A surface Si atom (bonded to 4 Ni and Si, and to Al of the adsorbate; 0.1 Å above the adsorbate-free surface's top heavy atom) beside intact adsorbed AlHMe2 on clean (010) face of orthorhombic NiSi (Pnma, shortest axis b) (adsorbate coverage of 0.89 per nm²) was studied in r2SCAN+rVV10 (remark: the thin slab distorts; the surface is metastable, as it has a lower form; partly dissociated, with a bond stretched by over 18%; at best metastable, as a reacted form is lower), where its smallest bonded Si–Ni distance equals 2.27 Å, its max. Si-Ni bond distance equals 2.45 Å, its Si–Si bond length equals 2.47 Å and its Si(surface)-Al(adsorbate) bond distance equals 2.49 Å.